Computed values

monoclinic In₃Se₆Sm₂Tm in C2/m; r2SCAN+rVV10; nearest-neighbour Tm–Se distance 2.83 Å; nearest-neighbour Sm–Se distance 2.91 Å; nearest-neighbour In–Se distance 3.23 Å
Np2MnIr3 in R-3m; r2SCAN; V_zz at the Mn nucleus -5.51 ×10²¹ V/m²; electric field gradient asymmetry η at the manganese nucleus 0.00; Mn quadrupolar coupling magnitude 44.0 MHz; highest ν_NQR(Mn) 13.2 MHz